Computed values

Crystal; Space group; System; Theory; Theoretical E_g^dir [eV]
trigonal dicalcium nitride hydride; P-3m1; -; DFT-HSE06; 2.705
Janus PtSSe; P3m1; 2D form, 1L; DFT (LDA); 1.584
monoclinic ordered Sn0.5Ge0.5S2; P2/m; -; DFT-r2SCAN; 1.347
Cs2BrCl; R-3m; (11-20) surface, 5.0 Å film; DFT-PBE; 4.191